Calculated properties

With HISS, we obtain for the (110) face of β-ZnMoO₄ (3.6 Å film) an electron affinity of 3.71 eV.
Calculations on a 2D sheet of Ge₃AsP₂ (space group C2/m, #12) (1 layer) with HSE06+D3(BJ) yield an E_vac − E_VBM of 6.00 eV.
Calculations on gallium-site silicon (next to 4 Bi and 4 Ga) in Ga₃Bi (space group P4mm, #99) (1 in 24) with DFT (PBEsol) yield a N(E) within ~0.4 eV of E_F of 0.442 states/eV per atom.
With mBEEF, we obtain for Ba₇In₃O₂ (space group P2/m, #10) a N(E) within ~0.4 eV of E_F of 0.576 states/eV per atom.